Simulation summary

## AlIn₅As₂Sb₄ (Pmm2, no. 25)
OFR2 results
density of states within about 0.4 eV of the Fermi energy: 0.424 states/eV per atom

## CuPdCs₂Cl₆ (I4/mmm, no. 139), Br(Cl) defect (next to 1 Cu), 1 in every 24 substituted
r2SCAN+SOC results
density of states within about 0.4 eV of the Fermi energy: 0.259 states/eV per atom

## SrPt4ZnSb (P-1), neutral Pt vacancy (site 2 of 4), 42-atom cell, from the pure elements
PET-MAD-S 1.6 (machine-learned potential) results
formation energy E_f: 1.72 eV

## Al₂RhTa(1 1 0) (P4/mmm, no. 123), t_film = 16.5 Å
HSE06 hybrid DFT results
calculated energy band gap: 0.00 eV

## AuVNb₂(1 1 0) (P4/mmm, no. 123), t_film = 11.4 Å
DFT-LDA results
remark: doubtful: it includes the strain energy of another functional's geometry
surface energy: 2.13 J/m^2

## PdRu₃Ti₈ (P4/mmm, no. 123), neutral V(Pd) defect, periodic cell with 48 atoms
r2SCAN meta-GGA results
density of states within about 0.4 eV of the Fermi energy: 0.920 states/eV per atom

## Ga₅Rh₂ (P1̄, no. 2), neutral V(Ga) defect (9-fold site), rhodium-rich, 28 atoms/cell
r2SCAN+SOC results
remark: doubtful: it includes the strain energy of another functional's geometry
formation energy E_f: 0.97 eV

## CoPtNi3Al3 (P4mm)
r2SCAN meta-GGA results
ΔH_f: -0.50 eV/atom